DFT results

Within DFT-r2SCAN, a neutral Cu vacancy (site 1 of 3) in Ag4Cu3 (space group R3m) (28-atom cell) is found to have a N(E) within ~0.4 eV of E$_F$ of 0.268 states/eV per atom.